First-principles data

gaseous HfCl3(Me-amd) (name: trichloro(N,N'-dimethylacetamidinato)hafnium) was studied in ωB97X-D3(BJ), where its smallest Cl-Hf-N angle equals 88 degrees, its largest Cl-Hf-N angle equals 148 degrees and its N-Hf-N angle equals 60 degrees.